Computed values

Within r2SCAN, strontium bismuth niobate (space group Cmc21, No. 36) is found to have a minimal coincident interface area (MCIA) with Ge(001) at 2% tolerance of 32 Å² and a misfit strain for the best simple lattice match to Ge(001) of 1.8 %.
Within r2SCAN, Ca6N3ClF2 (space group P-3m1, No. 164) is found to have a minimal coincident interface area (MCIA) with Ge(001) at 2% tolerance of 177 Å² and a misfit strain for the best simple lattice match to Ge(001) of 12.6 %.
Co3Ni intermetallic (space group P63/mmc, No. 194) was studied in r2SCAN, where its minimal coincident interface area (MCIA) with Ge(001) at 2% tolerance equals 80 Å² and its misfit strain for the best simple lattice match to Ge(001) equals 6.4 %.